We ran HSE06 on RaAg2SiS4 (Ama2) and found that its net spin moment is 0.00 μB per atom.